DFT results

PBEsol gives Si: the Si(001) surface with 1 B, 2 Cl and 2 H added, structure 411cba an energy from the start of -0.31 eV.